DFT results

crystal, symmetry, method, remark, result
calcite-type cobalt(II) carbonate, -, GW (G0W0@r2SCAN), -, calculated direct band gap 4.24 eV; calculated band gap including spin-orbit coupling 4.10 eV; Z factor at the valence band edge 0.70; quasiparticle weight at the conduction band minimum 0.70
Sc3CuSi3, C2/m, r2SCAN, "metallic, and in good metals electrons carry most of the heat", "B/G 1.46; vl 7.38 km s⁻¹; transverse sound velocity 4.41 km s⁻¹; Debye sound velocity vD 4.88 km s⁻¹; θ_Debye 566 K; κL,min 1.4 W m-1 K-1"